Computed values

Formula, Symmetry, Case, Theory, Remark, Result
orthorhombic AlCo5Fe2(2 0 1) surface, "Pbam, orthorhombic", -, r2SCAN, -, electron work function 4.73 eV
triclinic Sn3In4O12, "P-1, triclinic", I interstitial, "the study of a defect (r2SCAN, against HSE06's band edges)", -, defect formation enthalpy at mid-gap E_F under the growth conditions most favourable to the defect 4.75 eV; interstitial formation energy at mid-gap (elemental reference) 3.69 eV
NiAgIn4, P4/mmm, "(001) surface, sites: 1", "RPA, on RPBE's structures", relaxed again to a volume 9% larger than its try's, RPA adsorption energy of H 0.31 eV
orthorhombic V2B3, "Cmcm, orthorhombic", dilute Ru solute, r2SCAN, -, enthalpy of solution of Ru substituting for V -0.06 eV; solution energy of Ru on the V site at saturation 0.26 eV; ΔV per Ru-for-V substitution 1.3 Å3